Simulation summary

next CO adsorbed on the (111) face of rhodium with an existing adlayer of 6.0 CO/nm², surface cell area 1.01 nm² by rev-vdW-DF2 => shortest bond from adsorbate C to surface Rh 1.85 Å, C-O bond length within the adsorbate 1.15 Å
CH2CCH adsorbate on the Al/Rh-terminated RhAl(110) facet by rev-vdW-DF2 => shortest bond from adsorbate C to surface Rh 2.06 Å, shortest bond from adsorbate C to surface Al 2.29 Å, longest C-H bond length within the adsorbate 1.10 Å, longest C-C bond length within the adsorbate 1.41 Å